Computed values

compound & symmetry & functional & calculated band gap [eV] \\
\hline
MgZrO3 & R-3 & hybrid DFT (HSE06) & 6.23 \\